- tin diselenide in R-3m, No. 166, carriers: electrons: PBEsol, with HSE06's band energies (remark: not converged) μe ∥ c in a uniaxial crystal 110 cm² V⁻¹ s⁻¹
- 2H-tin disulfide, carriers: electrons: PBEsol, with HSE06's band energies (remark: not converged) μe ∥ c in a uniaxial crystal 76 cm² V⁻¹ s⁻¹